{"formula": "Ni8Y3Ca", "sg": "Cm", "xc": "r²SCAN", "D(E) averaged from about 0.4 eV below to about 0.4 eV above EF [states/eV per atom]": 0.758}
{"formula": "(11-20) CuNiTa surface", "sg": "P-6m2", "case": "d_slab = 6.2 Å", "xc": "EAM (force field)", "surface energy γ [J/m²]": 1.7}
{"formula": "(100) SnSrS2 surface", "sg": "P2_1/m", "case": "d_slab = 12.6 Å", "xc": "HISS", "computed electronic band gap [eV]": 1.9}
{"formula": "ScHfPd6", "sg": "P4/mmm", "case": "Co substituting for Pd (next to 8 Pd and 4 Sc), 1 in 24", "xc": "PBEsol", "remark": "doubtful", "D(E) averaged from about 0.4 eV below to about 0.4 eV above EF [states/eV per atom]": 0.383}